Computed values

r²SCAN+rVV10 predicts that I-copper(I) tetrathiomolybdate (I4̄2m) has a density of 4.02 g cm⁻³, a decomposition energy ΔEd (compound minus competing phases) of 69 meV/atom and an atomisation energy per atom of 4.32 eV per atom.

r²SCAN gives disodium peroxide (R3̄m) a shear modulus μ of 20 GPa and a Young's modulus (Y) of 54 GPa.

r²SCAN, against HSE06's band edges predicts that interstitial H in Cu2MgSnTe4 (I-4) has a defect donor level below the conduction band edge of 0.04 eV, an acceptor ionisation energy (EA − EV) of 0.67 eV, a deepest defect energy level (above the VBM or below the CBM, whichever is closer) of 0.04 eV and a formation energy of H_i⁺ at the VBM of 1.24 eV.

the study of adsorption in HSE06 (starting from r²SCAN's structures) predicts that a (110)-oriented surface of AlBeCo₂ (Fm3̄m) has a HSE06 adsorption energy of COOH of -1.96 eV, a HSE06 adsorption energy of HCOO of -2.14 eV and a COOH adsorption energy minus HCOO adsorption energy with the HSE06 hybrid functional of 0.18 eV.

r²SCAN predicts that AgPbZn₂As₃O₁₂ (C2/c) has a formation energy per atom of -1.27 eV per atom.

r²SCAN gives Nb₅Ta₆Au₃CaO₃₀ (R3) a magnetization M of 0.00 μB/atom.

r²SCAN gives strontium titanium trioxide (R3̄c) a magnetization M of 0.00 μB/atom.

r²SCAN gives LiHf8Ti16C16S12 (R3m) a formation energy per atom of -1.26 eV per atom.

HSE06 gives half-Heusler SnNiTh a computed energy band gap of 0.56 eV.

r²SCAN gives Tl₂Cu₂Nb₃ (I4/mmm) a formation energy per atom of 0.13 eV per atom.

HSE06 gives Ga₂₃Si₂As₁₂P₁₁ (Cm) a formation energy per atom of -0.44 eV per atom.

r²SCAN predicts that scheelite scandium orthovanadate has a shear modulus μ of 52 GPa and a Young's modulus (Y) of 142 GPa.

r²SCAN+rVV10 gives Pd₉Zr₃K₂P₇ (P6̄) a magnetization M of 0.00 μB/atom.

r²SCAN gives a (001)-oriented surface of Ta₃Sn₃In₄S₂₀ (Pm) a surface energy of 0.03 J m-2.

the study of adsorption in HSE06+D4 (starting from r²SCAN+rVV10's structures) gives the (001) surface of CoSbSe (Pbca) (slab: large) a HSE06-D4 adsorption energy of CO of -1.79 eV.

r²SCAN predicts that a (0001)-oriented surface of Ni₆As₇ (P6̄m2) (NM calculation) has a work function φ of 5.13 eV.

r²SCAN predicts that PbInMg₁₄ (P4/mmm) has a V/N of 22.8 Å^3/atom.

HSE06 gives Nb₄O₁₁ (P1) a computed direct band gap of 3.21 eV and a computed band gap with SOC of 3.21 eV.

r²SCAN predicts that La8LuSc7SbAsSe12S8Br2 (P1) has a decomposition energy ΔEd (compound minus competing phases) of 46 meV/atom.

r²SCAN predicts that Al₃LiNa₆Ge₂O₁₂ (P1) has a magnetization M of 0.00 μB/atom.

r²SCAN predicts that Bi₂GaCo₂Fe₄ (Cmcm) has a density of 9.24 g cm⁻³, a decomposition energy ΔEd (compound minus competing phases) of 272 meV/atom, an atomisation energy per atom of 3.82 eV per atom and an electronic DOS g(EF) of 0.43 per eV per atom.

r²SCAN+D4 predicts that a (0001)-oriented surface of WBTe₃ (P3̄m1) has a surface energy of 0.14 J m-2.

r²SCAN+rVV10 predicts that Na₂BH₄Br (I4₁/a) has a formation energy per atom of -0.74 eV per atom.

r²SCAN gives Ta₁₁Ti₉Ge₈C₁₆ (R3̄m) a V/N of 12.6 Å^3/atom.

r²SCAN gives Ni₁₁YSi (C2/m) a computed energy band gap of 0.00 eV.

r²SCAN predicts that Lu7AgGe4O20 (P21/c) has a density of 7.58 g cm⁻³ and an atomisation energy per atom of 6.11 eV per atom.

r²SCAN predicts that Fe₂MnNb₂Si (Cmcm) has a magnetization M of 0.00 μB/atom.

HSE06 gives ReZn₄N₅ (Cc) a computed direct band gap of 2.78 eV and a density of 6.95 g cm⁻³.

r²SCAN predicts that the (101) surface of La2Lu10Mg9Ga4Ge5Ta2O48 (I-4) (remark: may be polar) has a surface energy of 1.67 J m-2.

r²SCAN+rVV10 gives ordered Sn₀.₅Ge₀.₅Te (R3m) a density of 6.28 g cm⁻³, a decomposition energy ΔEd (compound minus competing phases) of 28 meV/atom and an atomisation energy per atom of 3.28 eV per atom.

r²SCAN predicts that Hf₂Au₃NaO₆ (C2/m) has a formation energy per atom of -2.12 eV per atom.

optB86b-vdW gives Bi₂PbO₄ (R3̄m) a computed band gap of the free-standing monolayer of 2.54 eV.